DFT results

Q: What does DD-r2SCAN give for F on O's site next to interstitial H in HfO2 (Pca21) (in its lowest form at each charge) (remark: not checked against measurements)?
A: The lowest principal value of the force dipole tensor at defect charge q = 0 (positive when it dilates the crystal) is -1.4 eV, the intermediate eigenvalue of the elastic dipole tensor in charge state 0 (positive for lattice expansion) is 4.1 eV and the largest principal value of the elastic dipole tensor in charge state 0 (positive for lattice expansion) is 8.9 eV.